Computed values

| Crystal | Space group | System | expt. | Functional | Result |
|---|---|---|---|---|---|
| Bi$_{2}$YO$_{3}$Cl$_{3}$ | C2/m, monoclinic | - | - | r²SCAN+D4 | density 6.62 g/cm³ |
| Na2Be(CO3)2 | C2 | - | - | r²SCAN | density 2.29 g/cm³; energy above competing phases -13 meV/atom; cohesive energy 5.45 eV/atom |
| mitrofanovite Pt$_{3}$Te$_{4}$ | R$\bar{3}$m, rhombohedral | - | - | rev-vdW-DF2 | density 10.90 g/cm³; energy above competing phases -8 meV/atom; states at Fermi level 0.33 per eV per atom |
| BaTaO3 | Pm-3m | - | - | GGA-PBEsol | density 9.02 g/cm³; states at Fermi level 0.23 per eV per atom |
| GaMg$_{2}$Li | Fm$\bar{3}$m, cubic | - | - | r²SCAN | density 2.87 g/cm³; energy above competing phases 3 meV/atom; cohesive energy 2.16 eV/atom; states at Fermi level 0.22 per eV per atom |
| BiK$_{2}$H | Pnma, orthorhombic | - | - | r²SCAN | density 3.56 g/cm³; energy above competing phases 15 meV/atom |
| MoZnO$_{4}$ | I4$_{1}$md, tetragonal | - | MoZnO4 (P-1): density = 4.34 g/cm³ | r²SCAN | density 5.62 g/cm³; cohesive energy 4.96 eV/atom |
| MgCaC$_{3}$P | R$\bar{3}$m, rhombohedral | - | - | r²SCAN+rVV10 | density 2.45 g/cm³; energy above competing phases 9 meV/atom; cohesive energy 5.66 eV/atom; states at Fermi level 0.13 per eV per atom |
| W$_{2}$B$_{3}$ | Cmcm, orthorhombic | - | - | r²SCAN | density 14.17 g/cm³; cohesive energy 7.09 eV/atom; states at Fermi level 0.356 per eV per atom |
| rhombohedral BaTiO3 | R3m | - | BaTiO3 (tetragonal, P4mm): density = 6.02 g/cm³ (calculated from crystal structure) | r²SCAN+rVV10 | density 6.03 g/cm³; energy above competing phases -49 meV/atom; cohesive energy 6.63 eV/atom |
| K$_{4}$H$_{4}$O | Amm2, orthorhombic | - | - | rev-vdW-DF2 | density 1.65 g/cm³ |
| α-As$_{2}$Te$_{3}$ | - | - | density = 6 g/cm³ (monoclinic, single crystal, 293 K) | optB86b-vdW | density 6.19 g/cm³; energy above competing phases -11 meV/atom |
| H$_{3}$F$_{6}$N | R3, rhombohedral | - | - | r²SCAN+rVV10 | density 2.04 g/cm³; cohesive energy 2.90 eV/atom |
| NiSc$_{2}$B$_{2}$ | P$\bar{6}$m2, hexagonal | - | - | r²SCAN | density 4.47 g/cm³; cohesive energy 5.55 eV/atom; states at Fermi level 0.47 per eV per atom |
| LuTe | P-6m2 | - | - | r²SCAN | density 9.09 g/cm³; cohesive energy 4.60 eV/atom; states at Fermi level 0.382 per eV per atom |
| NbInS$_{2}$ | P$\bar{6}$m2, hexagonal | - | - | r²SCAN | density 5.41 g/cm³; energy above competing phases -25 meV/atom; cohesive energy 4.73 eV/atom; states at Fermi level 0.38 per eV per atom |
| cubic NiP$_{2}$ | Pa$\bar{3}$, cubic | - | density = 4.7 g/cm³ (pyrite) | GGA-PBEsol | density 5.10 g/cm³; states at Fermi level 0.11 per eV per atom |
| Zr$_{4}$Si$_{3}$Sb$_{5}$ | P$\bar{4}$m2, tetragonal | - | - | r²SCAN+rVV10 | density 6.94 g/cm³; energy above competing phases 17 meV/atom; cohesive energy 5.02 eV/atom; states at Fermi level 0.29 per eV per atom |
| ZrCuCsTe$_{3}$ | Cmcm, orthorhombic | - | - | r²SCAN+rVV10 | density 5.82 g/cm³; energy above competing phases -33 meV/atom; cohesive energy 4.04 eV/atom; states at Fermi level 0.06 per eV per atom |
| SbO$_{5}$As | P2$_{1}$2$_{1}$2$_{1}$, orthorhombic | - | - | r²SCAN+rVV10 | density 4.69 g/cm³; energy above competing phases -55 meV/atom; cohesive energy 4.30 eV/atom |
| BeGeF$_{4}$ | P2$_{1}$, monoclinic | - | - | r²SCAN | density 3.26 g/cm³; energy above competing phases 37 meV/atom; cohesive energy 4.67 eV/atom |
| VNbO$_{5}$ | Cc, monoclinic | - | - | r²SCAN | density 3.69 g/cm³; energy above competing phases 22 meV/atom; cohesive energy 6.31 eV/atom |
| Ra$_{2}$H$_{3}$Br | P$\bar{3}$m1, trigonal | - | - | r²SCAN | density 6.13 g/cm³; energy above competing phases 1 meV/atom; cohesive energy 2.95 eV/atom |
| Be$_{13}$Mg | Fm$\bar{3}$c, cubic | - | density = 1.788 g/cm³ (X-ray density) | r²SCAN | density 1.83 g/cm³; energy above competing phases 0 meV/atom; cohesive energy 3.65 eV/atom; states at Fermi level 0.10 per eV per atom |
| Ba3PI3 | Pm-3m | - | - | r²SCAN+rVV10 | density 4.34 g/cm³; energy above competing phases 102 meV/atom; cohesive energy 3.86 eV/atom |
| NbAuHg$_{2}$F$_{6}$ | Cm, monoclinic | NSP calculation | - | vdW-DF3-opt2 | density 7.20 g/cm³; states at Fermi level 0.093 per eV per atom |
| BeLaSi$_{3}$ | I4mm, tetragonal | - | - | r²SCAN | density 4.41 g/cm³; energy above competing phases 192 meV/atom; cohesive energy 4.60 eV/atom; states at Fermi level 0.35 per eV per atom |
| PbGaI5 | P4/n | - | - | r²SCAN | density 4.83 g/cm³; energy above competing phases 31 meV/atom; cohesive energy 2.34 eV/atom |
| Ca(OH)F | Pnma | - | - | r²SCAN | density 2.48 g/cm³; energy above competing phases 21 meV/atom; cohesive energy 4.87 eV/atom |
| Be$_{4}$BaO$_{5}$ | Fmm2, orthorhombic | - | - | r²SCAN | density 3.71 g/cm³; cohesive energy 6.03 eV/atom |
| MgGaCN$_{3}$ | P3m1, trigonal | - | - | r²SCAN | density 3.69 g/cm³; energy above competing phases 215 meV/atom; cohesive energy 4.93 eV/atom |
| Sn$_{3}$IrBa | I4mm, tetragonal | - | - | r²SCAN | density 8.55 g/cm³; energy above competing phases -38 meV/atom; cohesive energy 4.37 eV/atom; states at Fermi level 0.34 per eV per atom |